DFT results

stepped Rh(100) surface with a single Nb adatom at a close-packed step by r²SCAN+rVV10 (remark: the program warned about an electronic state; the slab's magnetism may be an artefact) -> energy at the lower step edge relative to the terrace -0.409 eV
baddeleyite (ZrO$_{2}$), copper-on-zirconium substitution, spin-polarized, total moment 0 μB at charge state -1 and 1 μB at charge state -2 by HSE06 (remark: the spin is unsure; the host also self-traps holes; such energies were too low in their lab check) -> vertical transition energy for radiative hole capture, initial charge state -2 0.32 eV, vertical valence-band-to-defect transition energy, initial charge -1 2.56 eV